DFT results

optB88-vdW gives the (11-20) surface of ZrSiC2 in P6_3mc, hexagonal (8.3 Å film) an ionisation energy of 3.65 eV.
LAK gives a nanosheet of HfSnTeSSe2 (remark: doubtful) an ionisation energy of 5.54 eV.
HSE06@PBE gives the (110) surface of rock-salt MgS (7.3 Å film) an ionisation energy of 5.93 eV.
HSE06 predicts that a film, in (110) orientation, of SiS2 (about 14 Å thick, with Se for the outermost S) has an ionisation energy of 7.03 eV.
PBE+D3(BJ) gives the (11-20) surface of In2GaSbAs2 in P3m1, trigonal (8.8 Å film) an ionisation energy of 4.76 eV.
MS2 gives a nanosheet of VCrBr5Cl (remark: doubtful) an ionisation energy of 6.49 eV.
HSE06 gives a film, in (110) orientation, of AlN (about 11 Å thick, with B for the outermost Al) an ionisation energy of 7.32 eV.
vdW-DF-C09 predicts that the (100) surface of AgCuS in Cmcm, orthorhombic (5.9 Å film) has an ionisation energy of 5.49 eV.
PBE gives the (11-20) surface of lithium niobite (LiNbO2) (5.8 Å film) an ionisation energy of 2.92 eV.
r2SCAN gives a sheet of VOCl in Pmmn (2 layers) an ionisation energy of 5.60 eV.
LDA predicts that the (001) surface of β-TaNO (5.1 Å film) has an ionisation energy of 7.16 eV.
PBE predicts that the (11-20) surface of CuPt-ordered GaP0.5As0.5 (6.0 Å film) has an ionisation energy of 5.20 eV.